Computed values

wurtzite GaN [P6₃mc], Be_Ga-B_Ga complex, charge 0, Cs symmetry, local vibrational mode: the 2nd highest of 11, shared by the defect's Be and B by r²SCAN → ¹¹B→¹⁰B isotope shift of the harmonic frequency for the defect's B atom 5.3 1/cm
4H-SiC, Si_C-Mg_Si complex, 4H polytype, charge +3, Cs symmetry, local vibrational mode: the 4th highest of 4, mostly of atoms other than the defect's Si, in a phonon gap by r²SCAN (remark: its lab check passed, but had no case like this) → isotopic shift Δν in the harmonic approximation (³⁰Si relative to ²⁸Si at the Si atom of the defect) -0.5 1/cm